Simulation summary

At the RPBE level, the V_Al^0 defect (next to 11 Al, 2 Cu and 2 Pt) in PtCu3Al8 (C222) (36-atom cell, from the pure elements) (remark: doubtful: it includes the strain energy of another functional's geometry) shows a ΔEf of 1.34 eV.

At the revPBE+D3(BJ) level, a D019 Mg3Cd(0001) slab (12.7 Å film) shows a work function of 4.00 eV.

According to LDA, the Pt_Au defect in pyrite-type AuSb2 (1 in 8) has a substitution energy E_sub of -1.08 eV.

At the PBEsol level, a GeSiC2(11-20) slab (R3m) (9.5 Å film, hydrogen-capped) shows a film thickness t between the outermost non-hydrogen atom centers of 7.981 Å and a shortest distance between non-H atoms of 1.871 Å.

According to PBEsol, a HfAl(11-20) slab (P-6m2) (7.7 Å film) (remark: doubtful: it includes the strain energy of another functional's geometry) has a surface energy σ of 1.62 J/m^2.

According to r2SCAN, the Fe_Ni defect in CaF2-type NiSi2 (1 in 8) has an electronic density of states near the Fermi level (within about 0.4 eV) of 0.186 states/eV per atom.

According to r2SCAN, Sc3Al2N5 (I4/mmm) has a length of lattice vector a of 3.093 Å, a c lattice constant of 21.65 Å, a mass density of 4.152 g/cm³, a mean nearest-neighbour (NN) spacing of 2.109 Å and an average bond length from Al to its 6 closest atoms of 2.160 Å.

According to PBEsol, a TiCrN2(110) slab (P4/mmm) (8.3 Å film) has an electronic density of states near the Fermi level (within about 0.2 eV) of 0.501 states/eV per atom, a DOS spin polarization near EF of 37.50 % and a maximum local spin moment of 2.152 Bohr magnetons.